Calculated properties

| Formula | Symmetry | Theory | Remark | Theoretical least direct gap [eV] |
|---|---|---|---|---|
| ThBr₂Cl₂ | C2/m | HSE06 | - | 4.84 |
| K2ZnBr4 | P21 | r2SCAN+rVV10 | - | 4.34 |
| K₅Ti₃O₆F₅ | P2₁ | HSE06 | - | 4.06 |
| CaTm₂S₄ | Pnma | r²SCAN | 4f levels left out | 1.92 |